## Co(0001) slab with an AlCl adsorbate layer, 0.85 nm² cell
rev-vdW-DF2 results
remark: lies above a mixture of thinner and denser layers in rev-vdW-DF2
work function at an adsorbate density of 3.5 nm⁻²: 4.61 eV
q_Bader per adsorbate (average, 3.5 nm⁻²): 0.81 e
work function at an adsorbate density of 4.7 nm⁻²: 4.97 eV
q_Bader per adsorbate (average, 4.7 nm⁻²): 0.85 e